First-principles data

Crystal, Space group, Case, Method, Mean distance to the closest neighbouring atom [Å], Distance between the top and bottom atomic planes of the slab [Å], Shortest interatomic contact [Å]
Sc₂InS(11-20), R-3m, 3.5 Å thick, r2SCAN, 2.594, 2.057, 2.515